First-principles data

crystal, space group, functional, ΔH_mix relative to Zn2NF (I41/amd) and Zn2NH (I41/amd) [meV/atom]
orthorhombic Zn4N2HF, F222, HSE06 hybrid DFT, 9.911